First-principles data

r2SCAN+rVV10 gives ordered Mg₀.₅Zn₀.₅SnAs₂ (I4̄, no. 82) a mean phonon frequency ⟨ω⟩ for Mg atoms of 254 cm^-1, a mean phonon frequency ⟨ω⟩ for Zn atoms of 142 cm^-1, a mean phonon frequency ⟨ω⟩ for Sn atoms of 135 cm^-1 and a mean phonon frequency ⟨ω⟩ for As atoms of 167 cm^-1. r2SCAN predicts that LiYS2 (R-3m) has a mean phonon frequency ⟨ω⟩ for Li atoms of 189 cm^-1, a mean phonon frequency ⟨ω⟩ for Y atoms of 151 cm^-1 and a mean phonon frequency ⟨ω⟩ for S atoms of 225 cm^-1. r2SCAN+U predicts that Sr₆Ni₅O₁₅ (R32, no. 155) has a mean phonon frequency ⟨ω⟩ for Sr atoms of 134 cm^-1, a mean phonon frequency ⟨ω⟩ for Ni atoms of 333 cm^-1 and a mean phonon frequency ⟨ω⟩ for O atoms of 422 cm^-1. r2SCAN+rVV10 gives K3SiTe3 (C2/m) a mean phonon frequency ⟨ω⟩ for K atoms of 100 cm^-1, a mean phonon frequency ⟨ω⟩ for Si atoms of 324 cm^-1 and a mean phonon frequency ⟨ω⟩ for Te atoms of 84 cm^-1. r2SCAN gives NiTe₂ (Pa3̄, no. 205) a mean vibrational frequency of 122 cm^-1, a Debye temperature θD from the average phonon frequency of 234 K, a maximum phonon gap of 0 cm^-1, a zero-point vibrational energy of 22.7 meV/atom and a specific heat cv at 298 K of 0.231 kJ/(kg K). r2SCAN+rVV10 gives Ag₃SbSe₂S₂ (C2, no. 5) a mean phonon frequency ⟨ω⟩ for Ag atoms of 74 cm^-1, a mean phonon frequency ⟨ω⟩ for Sb atoms of 146 cm^-1, a mean phonon frequency ⟨ω⟩ for Se atoms of 135 cm^-1 and a mean phonon frequency ⟨ω⟩ for S atoms of 234 cm^-1. r2SCAN gives RbEu₂F₈ (C2/m, no. 12) a mean phonon frequency ⟨ω⟩ for Rb atoms of 82 cm^-1, a mean phonon frequency ⟨ω⟩ for Eu atoms of 146 cm^-1 and a mean phonon frequency ⟨ω⟩ for F atoms of 252 cm^-1. r2SCAN+rVV10 predicts that (H₃O)Nd(SO₄)₂ (P2₁/c, no. 14) has a mean phonon frequency ⟨ω⟩ for Nd atoms of 142 cm^-1, a mean phonon frequency ⟨ω⟩ for H atoms of 1622 cm^-1, a mean phonon frequency ⟨ω⟩ for S atoms of 686 cm^-1 and a mean phonon frequency ⟨ω⟩ for O atoms of 506 cm^-1. r2SCAN gives MgNb₂O₆ (Pbcn, no. 60) a mean phonon frequency ⟨ω⟩ for Mg atoms of 300 cm^-1, a mean phonon frequency ⟨ω⟩ for Nb atoms of 253 cm^-1 and a mean phonon frequency ⟨ω⟩ for O atoms of 454 cm^-1. r2SCAN predicts that MgS₂O₇ (P1̄, no. 2) has a mean phonon frequency ⟨ω⟩ for Mg atoms of 312 cm^-1, a mean phonon frequency ⟨ω⟩ for S atoms of 686 cm^-1 and a mean phonon frequency ⟨ω⟩ for O atoms of 531 cm^-1. r2SCAN predicts that BaNb₂O₆ (C222₁, no. 20) has a mean phonon frequency ⟨ω⟩ for Ba atoms of 87 cm^-1, a mean phonon frequency ⟨ω⟩ for Nb atoms of 247 cm^-1 and a mean phonon frequency ⟨ω⟩ for O atoms of 419 cm^-1. r2SCAN gives Pb2As3O6Br (P21/m) a mean phonon frequency ⟨ω⟩ for Pb atoms of 72 cm^-1, a mean phonon frequency ⟨ω⟩ for As atoms of 227 cm^-1, a mean phonon frequency ⟨ω⟩ for O atoms of 411 cm^-1 and a mean phonon frequency ⟨ω⟩ for Br atoms of 67 cm^-1. r2SCAN gives LaCuZnP₂ (P3m1, no. 156) a mean phonon frequency ⟨ω⟩ for La atoms of 118 cm^-1, a mean phonon frequency ⟨ω⟩ for Cu atoms of 109 cm^-1, a mean phonon frequency ⟨ω⟩ for Zn atoms of 134 cm^-1 and a mean phonon frequency ⟨ω⟩ for P atoms of 265 cm^-1. r2SCAN+rVV10 predicts that Au(AsF₆)₂ (P1̄, no. 2) has a mean phonon frequency ⟨ω⟩ for Au atoms of 103 cm^-1, a mean phonon frequency ⟨ω⟩ for As atoms of 338 cm^-1 and a mean phonon frequency ⟨ω⟩ for F atoms of 352 cm^-1. r2SCAN predicts that BaGeB₂Se₆ (P1, no. 1) has a mean phonon frequency ⟨ω⟩ for Ba atoms of 65 cm^-1, a mean phonon frequency ⟨ω⟩ for Ge atoms of 205 cm^-1, a mean phonon frequency ⟨ω⟩ for B atoms of 539 cm^-1 and a mean phonon frequency ⟨ω⟩ for Se atoms of 156 cm^-1. r2SCAN predicts that Ta₃Co₅B₂ (P4/mbm, no. 127) has a mean phonon frequency ⟨ω⟩ for Ta atoms of 143 cm^-1, a mean phonon frequency ⟨ω⟩ for Co atoms of 224 cm^-1 and a mean phonon frequency ⟨ω⟩ for B atoms of 505 cm^-1. r2SCAN+rVV10 predicts that AuS (C2/m, no. 12) has a mean vibrational frequency of 195 cm^-1, a Debye temperature θD from the average phonon frequency of 374 K, a maximum phonon gap of 112 cm^-1, a zero-point vibrational energy of 36.3 meV/atom and a specific heat cv at 298 K of 0.197 kJ/(kg K). r2SCAN+rVV10 predicts that Cs₂PdI₂Cl₄ (I4/mmm, no. 139) has a mean phonon frequency ⟨ω⟩ for Cs atoms of 50 cm^-1, a mean phonon frequency ⟨ω⟩ for Pd atoms of 160 cm^-1, a mean phonon frequency ⟨ω⟩ for I atoms of 72 cm^-1 and a mean phonon frequency ⟨ω⟩ for Cl atoms of 169 cm^-1. r2SCAN predicts that MnSn₂ (I4/mcm, no. 140) has a mean phonon frequency ⟨ω⟩ for Mn atoms of 164 cm^-1 and a mean phonon frequency ⟨ω⟩ for Sn atoms of 93 cm^-1. r2SCAN gives HoAsSe (Pnma) a mean phonon frequency ⟨ω⟩ for Ho atoms of 107 cm^-1, a mean phonon frequency ⟨ω⟩ for As atoms of 145 cm^-1 and a mean phonon frequency ⟨ω⟩ for Se atoms of 156 cm^-1. r2SCAN+U predicts that BaNiCo₃O₈ (R3̄m, no. 166) has a mean vibrational frequency of 406 cm^-1, a Debye temperature θD from the average phonon frequency of 779 K, a maximum phonon gap of 0 cm^-1, a zero-point vibrational energy of 75.5 meV/atom and a specific heat cv at 298 K of 0.463 kJ/(kg K). r2SCAN gives Cr₂N (P3̄1m, no. 162) a mean phonon frequency ⟨ω⟩ for Cr atoms of 250 cm^-1 and a mean phonon frequency ⟨ω⟩ for N atoms of 522 cm^-1. r2SCAN+rVV10 gives Mg₂MnTe₃ (Cc, no. 9) a mean phonon frequency ⟨ω⟩ for Mg atoms of 227 cm^-1, a mean phonon frequency ⟨ω⟩ for Mn atoms of 154 cm^-1 and a mean phonon frequency ⟨ω⟩ for Te atoms of 95 cm^-1. r2SCAN predicts that Cu₂MgSiSe₂S₂ (Fmm2, no. 42) has a mean phonon frequency ⟨ω⟩ for Cu atoms of 116 cm^-1, a mean phonon frequency ⟨ω⟩ for Mg atoms of 238 cm^-1, a mean phonon frequency ⟨ω⟩ for Si atoms of 367 cm^-1, a mean phonon frequency ⟨ω⟩ for Se atoms of 160 cm^-1 and a mean phonon frequency ⟨ω⟩ for S atoms of 272 cm^-1.